CuCoCaGe2 (space group I-4m2), neutral Ge-on-Cu antisite (Ge_Cu), 25-atom supercell, referenced to the pure elements by DFT (r2SCAN) (remark: doubtful: it includes the strain energy of another functional's geometry) => energy of formation 1.0 eV
MoFr2Cl6 (space group Fm-3m), neutral Cl vacancy (V_Cl), 36-atom supercell, referenced to the pure elements by DFT (PBEsol) => energy of formation 2.1 eV
Y3As2Bi (space group P-3m1), neutral Bi-on-As antisite (Bi_As), 24-atom supercell, referenced to the pure elements by DFT (r2SCAN) => energy of formation 1.7 eV
Bi2RuZr6 (space group P31m), neutral Bi vacancy (V_Bi), 27-atom supercell, referenced to the pure elements by optB86b-vdW (remark: doubtful: it includes the strain energy of another functional's geometry) => energy of formation 3.5 eV
Ba3Ga2Si2 (space group Immm), neutral Si vacancy, 35-atom cell, from the pure elements by hybrid DFT (HSE06) (remark: doubtful: it includes the strain energy of another functional's geometry) => energy of formation 2.0 eV
PtCo14Ir (space group P4/mmm), neutral Co vacancy (V_Co) (site 2 of 5), 32-atom supercell, referenced to the pure elements by DFT (PBEsol) => energy of formation 2.1 eV
Yb5Ag3 (space group Fmmm), neutral Yb vacancy (site 3 of 3), 32-atom cell, Yb-rich by DFT (PBEsol) => energy of formation 1.7 eV
Al3MoW2N6 (space group P3m1), neutral N vacancy (V_N) (site 2 of 6), 48-atom supercell, referenced to the pure elements by DFT (r2SCAN) (remark: doubtful) => energy of formation 2.1 eV
ordered InSe0.75S0.25 (space group Pm), neutral Se vacancy (V_Se) (site 1 of 3), 32-atom supercell, referenced to the pure elements by r²SCAN+rVV10 (remark: doubtful: it includes the strain energy of another functional's geometry) => energy of formation 2.5 eV
CoPt2Al (space group P4/mmm), neutral Al-on-Pt antisite, 32-atom cell, from the pure elements by DFT (PBEsol) => energy of formation -0.4 eV
Rh2Cu5 (space group P-1), neutral Cu vacancy (next to 9 Cu and 3 Rh), 28-atom cell, Cu-rich by DFT (r2SCAN) => energy of formation 1.4 eV
In7Ni3 (space group Im-3m), neutral interstitial In (In_i), 40-atom host supercell, Ni-rich regime by DFT (r2SCAN) => energy of formation 2.1 eV